crystal  space group  system  theory  remark  result  lab value
LaTh2PS4  P212121  -  r2SCAN+rVV10  -  density 6.70 g/cm³; cohesive energy 6.34 eV/atom  -
CsBi  I41/a  -  DFT-PBE  -  volume 52.5 Å³/atom  -
NiMnSe2  R3m  -  DFT (r2SCAN)  -  volume 18.1 Å³/atom  -
C40 tantalum disilicide  P6422  -  DFT-PBE  -  density 8.95 g/cm³; energy above competing phases -151 meV/atom; cohesive energy 6.23 eV/atom; states at Fermi level 0.36 per eV per atom  density 9.14 g/cm³ (hexagonal, theoretical density)
NdScSi  I4/mmm  -  DFT-PBE  4f moments left out  largest atomic moment 0.19 μB; magnetisation 0.12 T; size of the spin polarisation at Fermi level 17 %; lead of parallel spins over the best other order 3 meV per magnetic atom  -
Au7Cd(0001) surface  P-6m2  -  DFT (r2SCAN)  -  surface energy 0.83 J/m2  -
Mg2NbN3  Cmc21  -  DFT (r2SCAN)  -  net magnetic moment 0.00 μB/atom  -
barium iron tantalate  Cmmm  -  r2SCAN+U  -  formation energy -2.99 eV/atom  -
YNb4N5  R-3m  -  DFT-PBE  -  calculated band gap 0.00 eV  -
Hf2WO6  Cmmm  -  DFT (r2SCAN)  the magnetic order is undecided  largest atomic moment 0.40 μB; magnetisation 0.11 T; size of the spin polarisation at Fermi level 80 %; lead of parallel spins over the best other order 2.7 meV per magnetic atom  -
LiRuGa2  Fm-3m  -  DFT (r2SCAN)  -  shear modulus 46 GPa; Young's modulus 124 GPa  -
Mn3Ni4Be2Bi  P4/nmm  -  r2SCAN+rVV10  -  formation energy -0.25 eV/atom  -
Ba3Zr2Os2O12  P63/mmc  -  DFT (r2SCAN)  -  formation energy -2.67 eV/atom  -
wurtzite MnO  P63mc  -  r2SCAN linear response  -  Curie-Weiss temperature by linear response -1145 K  MnO (fcc, Fm-3m): Curie-Weiss temperature -610 K
Li2TlPS4  I-42m  -  r2SCAN+rVV10  -  density 3.69 g/cm³; energy above competing phases 3 meV/atom; cohesive energy 3.57 eV/atom  -
cubic Sr2CrSbO6  -  -  r2SCAN+U  -  volume 12.3 Å³/atom  -
Ba2SnTe3  Imm2  -  r2SCAN+rVV10  -  volume 40.3 Å³/atom  -
Li6CuSi2  P3m1  -  DFT-PBE  -  density 2.19 g/cm³; energy above competing phases 32 meV/atom; cohesive energy 2.71 eV/atom; states at Fermi level 0.22 per eV per atom  -
FePdF5  P-1  transition: Curie  r2SCAN+U linear response, Monte Carlo  -  Curie temperature by linear response 329 K  -
bismuth zinc titanate  Pm  -  HSE06+D3  -  calculated band gap 2.64 eV  -
rubidium niobate  I-43m  -  r2SCAN+rVV10  -  formation energy -2.76 eV/atom  -
LiRhH  P4/mmm  -  DFT (r2SCAN)  -  formation energy -0.23 eV/atom  -
MgPtGa2  Cmcm  -  DFT (r2SCAN)  -  shear modulus 27 GPa; Young's modulus 74 GPa  -
KPt2Bi2  P21/m  -  r2SCAN+rVV10  -  density 11.08 g/cm³; energy above competing phases 8 meV/atom; cohesive energy 3.98 eV/atom; states at Fermi level 0.436 per eV per atom  -